DFT results

crystal	symmetry	functional	remark	incompressibility [GPa]
rhombohedral Fe2Ir3	R-3m, no. 166	PET-OMat-S (machine-learned potential)	-	150
ZnHgSe2	Cm	MACE-MPA-0 (machine-learned potential)	-	47
monoclinic ordered Cd0.6Zn0.4Te0.6Se0.4	Cm, no. 8	PBEsol	-	48
tetragonal AlGe2Pt7	I4/mmm, no. 139	PBEsol	-	220
rhombohedral CGaTi2	R3m, no. 160	PET-MAD-S 1.6 (machine-learned potential)	-	136
monoclinic ordered Al0.25In0.5Ga0.25P0.75Sb0.25	Pm, no. 6	SevenNet-0 (machine-learned potential)	-	55
cubic Al4Co8ScZr3	Pm-3m, no. 221	PBEsol	-	161
orthorhombic Cd2Ge4Mn3Re3	Cmmm, no. 65	r²SCAN	-	136
orthorhombic InPSr	Pnma, no. 62	PET-MAD-S 1.6 (machine-learned potential)	-	49
hexagonal Ba5Ca	P-62m, no. 189	PBEsol	-	9
monoclinic ordered PbSnS0.5Te1.25Se0.25	P2/m, no. 10	PET-MAD-S 1.6 (machine-learned potential)	-	43
tetragonal Al4GaIr	I41/amd, no. 141	PBEsol	-	102
monoclinic ordered MgZn2In0.5Ga1.5O6	Pm, no. 6	MACE-MPA-0+D3(BJ) (machine-learned potential)	-	145
tetragonal Au4Zr	I4/mmm, no. 139	r²SCAN	doubtful: a reported test of magnetic order or of stability may not show what is said of it	149
monoclinic Al2Ga2S2Se3	Cm, no. 8	MACE-MPA-0 (machine-learned potential)	-	44
tetragonal Fe4NiPt3	P4/mmm, no. 123	r²SCAN	-	208